{"formula": "LaYAgAl", "sg": "F-43m, cubic", "xc": "DFT (r2SCAN)", "a-axis lattice constant [Å]": 7.490, "calculated density [g cm⁻³]": 5.732, "mean nearest-neighbour (NN) spacing [Å]": 3.243, "shortest interatomic distance d_min [Å]": 3.243}
{"formula": "CaCuO2", "sg": "P4/mmm, tetragonal", "case": "Lu_{Ca}, substitution level 1/8", "xc": "DFT (r2SCAN)", "a-axis lattice constant [Å]": 3.856, "unit cell dimension c [Å]": 3.145, "mean dopant–neighbour distance over the 8 closest atoms [Å]": 2.385, "relative change in mean atomic volume [%]": -0.142}
{"formula": "CoPdNi3", "sg": "Cm, monoclinic", "xc": "DFT-PBEsol", "a-axis lattice constant [Å]": 4.396, "cell length b [Å]": 2.539, "unit cell dimension c [Å]": 10.31, "calculated density [g cm⁻³]": 9.960, "mean nearest-neighbour (NN) spacing [Å]": 2.455, "average distance between Co and its 12 nearest neighbours [Å]": 2.486}
{"formula": "MgC2", "case": "(110) film, about 14 Å thick", "xc": "DFT-PBEsol", "a-axis lattice constant [Å]": 4.909, "cell length b [Å]": 5.546, "mean nearest-neighbour (NN) spacing [Å]": 1.552, "height difference Δz between the highest and lowest atoms [Å]": 12.36}
{"formula": "C15 NdPt2", "xc": "DFT-PBEsol", "a-axis lattice constant [Å]": 7.661, "measured": "a = 7.694 Å (C15 Cu2Mg type)"}
{"formula": "Cd5SSeTe3", "sg": "Cm, monoclinic", "xc": "DFT (r2SCAN)", "a-axis lattice constant [Å]": 7.764, "cell length b [Å]": 4.483, "unit cell dimension c [Å]": 18.50}
{"formula": "In7As4Sb3", "sg": "R3, rhombohedral", "xc": "DFT (r2SCAN)", "a-axis lattice constant [Å]": 11.78, "unit cell dimension c [Å]": 10.91}
{"formula": "HBiSe2O6", "sg": "Cmc21", "xc": "rVV10", "a-axis lattice constant [Å]": 5.778, "cell length b [Å]": 6.786, "unit cell dimension c [Å]": 17.49}